trigonal ordered CdS0.75Se0.25 (P3m1) | DFT (LDA) | theoretical widest band gap in the vicinity of the Fermi level 0.605 eV | theoretical highest occupied to lowest unoccupied eigenvalue gap 0.605 eV
SiO2 (I-4m2) | DFT (PBE) | theoretical widest band gap in the vicinity of the Fermi level 5.620 eV | theoretical highest occupied to lowest unoccupied eigenvalue gap 5.620 eV; vs expt.: SiO2 (quartz, P3121): band gap 9.0 eV (approximate)